DFT results

[r2SCAN] CeFe3Si2 (space group No. 191): ρ_calc = 6.86 g/cm3, decomposition energy ΔEd (compound minus competing phases) = 58 meV per atom, E_coh per atom = 4.90 eV per atom, electronic density of states at the Fermi level N(EF) = 0.75 per eV per atom
[r2SCAN] O6ScTm3 (space group No. 146) (remark: 4f levels left out): calculated minimum direct band gap = 5.31 eV